1. orthorhombic Ni6RhPt5 (Immm, no. 71): r²SCAN nearest neighbours (Ni–Pt) 2.59 Å, nearest neighbours (Ni–Rh) 2.60 Å
2. monoclinic Sc2WMn3 (C2/m, no. 12): r²SCAN nearest neighbours (W–Mn) 2.57 Å, nearest neighbours (Mn–Mn) 2.61 Å, nearest neighbours (Sc–Mn) 3.02 Å
3. hexagonal YSc2Al6 (P6/mmm, no. 191): r²SCAN nearest neighbours (Al–Al) 2.54 Å, nearest neighbours (Sc–Al) 3.06 Å, nearest neighbours (Y–Al) 3.09 Å
4. monoclinic KCa2AcSe4 (P2/m, no. 10): r2SCAN+rVV10 nearest neighbours (Ca–Se) 2.95 Å, nearest neighbours (Ac–Se) 3.09 Å, nearest neighbours (K–Se) 3.15 Å
5. triclinic C13H18BrNO2 (P-1, no. 2): r2SCAN+rVV10 nearest neighbours (H–N) 1.03 Å, nearest neighbours (C–H) 1.08 Å, nearest neighbours (C–O) 1.26 Å, nearest neighbours (C–C) 1.34 Å, nearest neighbours (C–Br) 1.90 Å
6. Cs2ScInI6 (Fm-3m): r2SCAN+rVV10 nearest neighbours (Sc–I) 2.87 Å, nearest neighbours (In–I) 3.23 Å, nearest neighbours (Cs–I) 4.32 Å
7. orthorhombic La4NiGe3 (Pmm2, no. 25): r²SCAN nearest neighbours (Ni–Ge) 2.49 Å, nearest neighbours (Ge–Ge) 2.70 Å, nearest neighbours (La–Ni) 3.10 Å, nearest neighbours (La–Ge) 3.13 Å
8. tetragonal Co2MnIn (P4/mmm, no. 123): r²SCAN nearest neighbours (Co–Mn) 2.53 Å, nearest neighbours (Co–In) 2.67 Å